Simulation summary

HSE predicts that Cr on B's site in BN in F-43m (charge -1, spin 2, about Cs symmetry, nucleus: B with 4 N at 1.50 to 1.59 Å, 2.59 Å from the atom with the most spin) (remark: in a test radical the isotropic part was over 25% off the all-electron value) has a smallest-magnitude principal value of the ¹¹B hyperfine tensor of 1.06 MHz, a middle ¹¹B hyperfine tensor eigenvalue (ordered by magnitude) of 1.07 MHz, a principal ¹¹B hyperfine coupling constant with the largest absolute value of 4.84 MHz and a core contribution to A_iso(¹¹B) of -0.16 MHz.
HSE gives B on Si's site next to O on N's site in Si2N2O in Cmc21 (charge -1, spin 1/2, about C1 symmetry, nucleus: B with 1 O at 1.44 Å, 2 N at 1.54 Å and 1 Si at 2.27 Å, part of the defect and with the most spin) (remark: this charge is never the stable one; in a test radical the isotropic part was over 25% off the all-electron value) a smallest-magnitude principal value of the ¹¹B hyperfine tensor of 93.0 MHz, a middle ¹¹B hyperfine tensor eigenvalue (ordered by magnitude) of 94.6 MHz, a principal ¹¹B hyperfine coupling constant with the largest absolute value of 194 MHz and a core contribution to A_iso(¹¹B) of -44.2 MHz.